First-principles data

Crystal	Symmetry	Method	Energy of mixing ΔE_mix (reference states: YNbO4 and LuNbO4, both in space group C2/c) [meV per atom]
YLuNb2O8	C2	SCAN+rVV10	1.380